PBEsol (partly with r2SCAN force constants) + T-matrix and Boltzmann transport run on ZnInGaO4 (space group R3m), Al on Ga's site, ordered model, neutral, 1e20 defects/cm³, averaged over directions (remark: the same calculation in r2SCAN missed its lab check; the real, disordered material conducts heat much less well; probably a little high, from the phonon mesh) finished: suppression of the phonon thermal conductivity at room temperature = 2.9 %, thermal resistivity increment ΔW (300 K) = 1.3 m K/kW
HSE06 ΔSCF on r2SCAN+rVV10 geometries run on bare α-Al2O3(0001) finished: binding energy Eb of the 1s level of interior oxygen approximately 3 Å deep (with respect to the vacuum level, aligned to one measured peak) = 535.24 eV
optB86b-vdW on r2SCAN geometries run on Ta₄N₅ (space group I4/m, No. 87), copper in an interstitial position (remark: not checked against measurements) finished: E_sol(Cu) vs. bulk Cu = 2.40 eV
LAK on r2SCAN geometries run on amorphous In-Ga-Zn oxide (In:Ga:Zn = 4:1:1), In atom (neighbours O at 2.02, 2.12, 2.25 and 2.43 Å; H at 1.80 Å; nearest metal In at 3.27 Å; 1.8 Å from the defect) at an O vacancy holding one H (charge 0; as H on metal; the missing O was bonded to 3 In and 1 Ga; nearest metals In at 2.1 Å, In at 2.4 Å, Ga at 2.6 Å, In at 3.0 Å and In at 3.0 Å) (remark: a learned potential made the glass; this form is never the stable one in HSE06) finished: s-like net spin within the atom's PAW radius = 0.004 electrons, p-electron spin moment of the atom within its PAW sphere = 0.006 electrons, l = 2 spin population in the atom's PAW augmentation sphere = 0.001 electrons
DD-r2SCAN run on diamond-cubic Ge (space group Fd3̄m, No. 227), gold substitutional, M_tot = 0 μ_B at q = +1, M_tot = 1 μ_B at q = 0 (remark: the spin is unsure; other motions may carry the capture; the carrier changes its orbital on the way; depends on the cell's size; such barriers missed their lab check, and real ones can be far lower) finished: Marcus barrier for electron capture in charge state +1 = 2.43 eV
rev-vdW-DF2//r2SCAN+rVV10 run on a-SiO₂ surface at a coverage of 4.1 F nm⁻², etch step (*O)2SiF2 + CHF3(g) → (*O)SiF3 + *OCHF2 (CHF3 breaking the Si-O back bond), at the Si atom initially bonded to two F (1.56, 1.58 Å) and two O (1.60, 1.61 Å), 1.61 Å bond cleaved, 1.45 nm² surface cell (remark: r2SCAN+rVV10 missed its lab check on barriers; one patch of a glass that a learned potential made; one site of one small amorphous model; the surface is metastable, as it has a lower form) finished: activation energy from the adsorbed state = 2.46 eV, energy of the transition state with respect to the infinitely separated reactants = 2.17 eV, back-reaction barrier = 2.28 eV, overall activation barrier ΔE‡ (largest uphill difference between any state and a subsequent one) = 2.46 eV
r2SCAN run on SnS monolayer (SnS structure type), εxx = εyy = +2%, uniform P → −P switching in a fixed cell (remark: not checked against measurements) finished: transition barrier between opposite polarization states = 201.12 meV per 4-atom cell
r2SCAN+rVV10 run on SiMe3(OEt) adsorbed on bare Ru(0001), coverage 0.99 per nm², intact (remark: at best metastable, as a reacted form is lower in r2SCAN+rVV10) finished: min. d(O–Ru), adsorbate O to surface Ru = 2.36 Å, largest adsorption-induced change in Si-O bond length = 0.041 Å, largest adsorption-induced change in C-H bond length = 0.027 Å, largest adsorption-induced change in C-O bond length = 0.024 Å
r2SCAN run on CoSi₂ (space group Fm3̄m, No. 225), suspended (111)-oriented film, 0.31 nm in thickness,, atomic layers: 3, termination: Si on Co (both surfaces), as-cut outer layer spacing: 0.77 Å, temperature: 300 K, current direction: [101̄], projection: atomic spheres finished: fraction of the ballistic conductance carried by layer 1 from the top (Si) = 12.4 %, fraction of the ballistic conductance carried by layer 2 from the top (Co) = 75.2 %
r2SCAN+rVV10 run on O-deficient orthorhombic Pca2_1 Hf₀.₅Zr₀.₅O₂ with uncompensated vacancies on 3.12% of the O sites, unstressed, disorder represented by a single Hf₁₆Zr₁₆O₆₂ quasirandom cell finished: unit-cell volume per cation site = 33.35 Å³, avg. polar displacement of anions vs. ideal fluorite lattice sites = 0.306 Å
harmonic transition-state theory on optB88-vdW//rev-vdW-DF2 run on decomposition of adsorbed MoO₂ to adsorbed MoO and adsorbed O on silicon-terminated tetragonal MoSi₂(112) with 12.1 preadsorbed oxygen atoms per square nanometer, simulation cell of 1.24 nm² in the surface plane (remark: the same calculation in rev-vdW-DF2 missed its lab check on clean surfaces' barriers; the surface itself rearranges; the layer rearranges into a higher form than its reference, and a lower one may exist; an adsorbed atom has sunk below the surface; the layer has a lower arrangement that the search missed; may include a further rebuilding of the surface; the products may have a lower form, or attract) finished: log10 kb (s⁻¹ per site, unit coverages) at 300 °C = 6.8
PBE0-D3(BJ) run on gaseous SeMeI finished: μ = 1.82 D, highest occupied molecular orbital (HOMO) energy = -6.36 eV, calculated HOMO-LUMO separation = 3.93 eV, zero-point correction = 99.6 kJ mol⁻¹, standard molar entropy at 298 K = 321 J/(mol K), calculated harmonic wavenumber of the strongest IR absorption band = 1467 1/cm
HSE06 run on Ge4Se3S (space group P-1), interstitial F, an ordered alloy finished: minimum F–Ge interatomic distance in charge state +1 = 1.75 Å, minimum F–Ge interatomic distance in charge state -1 = 2.19 Å
r2SCAN+rVV10 run on complex of Mg-for-Al and Hf-for-Al substitutions at a (101̄0)-plane 180° domain wall in the wurtzite phase of AlN, IDB* (zigzag) domain wall, defect charge 0, positions (0.333, 0.667, 0) and (-0.667, -0.333, 0) in units of the non-polar parent lattice vectors, 93 Å² of wall per defect (remark: not checked against measurements) finished: defect–domain-wall binding energy (positive = attractive) = 0.064 eV, absolute energy difference between the two domains = 0.000 eV
PBE0-D3(BJ)/SMD//B3LYP-D4 run on the aqueous cleavage of the Si-O bond of Si(OH)3-OSi(OH)3 (a cluster model of SiO2) by F⁻, 4 further explicit waters, etchant at 1 mol/L, associative path (remark: this method missed its lab check) finished: ΔG‡ at 25 °C (maximum rise in G from the reactants or any prior minimum) = 63.2 kJ mol⁻¹, per-bond log10 TST rate (rate in s⁻¹) for 1 M etchant at T = 25 °C = 1.7
ωB97M-V/C-PCM//B3LYP-D4 run on the aqueous oxidation of the Ge-Si bond of GeH(GeH3)(SiH3)-SiH3 (a cluster model of SiGe) by HO2⁻, 3 further explicit waters, etchant at 1 mol/L, multistep oxidation (remark: this method missed its lab check; the change with temperature is unreliable; ωB97M-V's barriers for Ge and SiGe are far above those from measured etch rates) finished: per-bond log10 TST rate (rate in s⁻¹) for 1 M etchant at T = 80 °C = 6.4
ωB97M-V//ωB97X-D3(BJ) run on dissociation of Zr(OH)⁺ into Zr and OH⁺ in the gas phase (remark: not checked against measurements; an atom's spin-orbit lowering may be too small) finished: dissociation energy at 0 K = 11.95 eV
r2SCAN-D4//ωB97X-D3(BJ) run on gas-phase ligand-exchange reaction Ga(CH₃)₃ + SiH₃N(CH₃)₂ → Ga(N(CH₃)₂)(CH₃)₂ + SiH₃CH₃ (remark: not checked against measurements) finished: enthalpic barrier at 298 K from infinitely separated reactants along the singlet reaction path = 41.2 kJ mol⁻¹
rev-vdW-DF2 run on S in place of one Ru atom 4.2 Å below the Ru/Si-terminated CsCl-type RuSi(110) surface (remark: this method missed its lab check on pure metals) finished: substitution energy of S for Ru (S referenced to gas-phase H₂S minus H₂, Ru to solid Ru) = 3.91 eV
harmonic transition-state theory on optB88-vdW//rev-vdW-DF2 run on step CuO(L)* → Cu(L)* + O* on Cu(111) (L = N,N'-dimethylacetamidinate), Me-amd: N,N'-dimethylacetamidinate (remark: the same calculation in rev-vdW-DF2 missed its lab check on barriers) finished: lg(k_fwd/s⁻¹) at 200 °C = 4.6, lg(k_fwd/s⁻¹) at 300 °C = 6.0, lg(k_fwd/s⁻¹) at 400 °C = 7.0, log10 kb (s⁻¹ per site, unit coverages) at 300 °C = 11.2
r2SCAN+rVV10 run on H-terminated Si(001)-(2×1), reaction SnCl4(g) + H* → SnCl3* + HCl(g) (exchange with a surface group; the two bonds swap partners) at a surface Si atom, 2.36 nm² slab cell (remark: other bonds change too) finished: transition-state interatomic distance of the Sn–Si bond made in the reaction = 2.58 Å, transition-state interatomic distance of the Cl–H bond made in the reaction = 1.87 Å, TS bond length of the Sn–Cl bond that is cleaved = 2.74 Å, TS bond length of the Si–H bond that is cleaved = 1.78 Å, lower bound on the TS imaginary frequency = 670 1/cm
RPBE on r2SCAN geometries run on Ti (space group P63/mmc), Mn migration by the interstitial mechanism (remark: the same calculation in r2SCAN missed its lab check) finished: energy of the highest transition state relative to the substitutional impurity = 1.26 eV
optB88-vdW//rev-vdW-DF2 run on reaction RhCl(PF₃)₂* + Al* → Rh(PF₃)₂* + AlCl* on the Rh(211) surface (remark: this method puts whole depositions too far uphill; a bond is so stretched that an adsorbate may be little more than its pieces) finished: ΔrE for separately adsorbed species = -0.60 eV
RPBE ΔSCF on r2SCAN+rVV10 geometries run on gaseous (di-sec-butylamino)silane (SiH3(NsBu2)), N atom (bonded to 2 C and Si), isolated molecule finished: N 1s XPS binding energy on the vacuum scale with single-line experimental calibration = 403.51 eV, shift in N 1s core ionisation energy relative to nitrogen attached to 3 H in NH₃ gas = -2.01 eV